1. As vacancy near the heterointerface of Al0.25Ga0.75As grown pseudomorphically on GaAs(001), 9.2 Å into the GaAs from interface 1, at a site bonded to 4 Ga: HISS (remark: one site in one model; a metastable level in HSE06; the defect moves or rebonds away from this site; not converged with the cell's size; the same calculation in HSE06 missed its lab check) transition level above valence band of GaAs (-1/-2) 1.26 eV, transition level above valence band of GaAs (-2/-3) 0.81 eV
2. V_As–O complex near the interface of Al2O3 with As-terminated GaAs(001), 0.7 Å into the GaAs from interface 1, the upper As-terminated (001) face of GaAs against Al2O3: TASK (remark: one site in one model; a metastable level in HSE06; the same calculation in HSE06 missed its lab check) transition level above valence band of GaAs (+1/0) 0.61 eV, transition level above valence band of GaAs (0/-1) 0.15 eV
3. near-interface V_Ga at HfO2/GaAs(110), 5.0 Å into the GaAs from interface 2, the lower (110) face of GaAs against HfO2, at a site bonded to 4 As: r²SCAN (remark: one site in one model; a metastable level in HSE06; a broken-symmetry spin state; the same calculation in HSE06 missed its lab check) transition level above valence band of GaAs (-1/-2) 0.18 eV